{"compound": "tetragonal PbTiO3", "space_group": "P4mm", "system": "Au on Ti's site", "method": "G0W0@r²SCAN + r²SCAN relaxation energies", "remark": "spin-orbit coupling matters here, and is left out; less sure for a partly filled d or f shell; a charge may not be stable; the host's gap is unsure; not converged with the cell's size; not checked against measurements", "transition level above valence band (+1/0) [eV]": 0.55, "transition level above valence band (0/-1) [eV]": 0.39}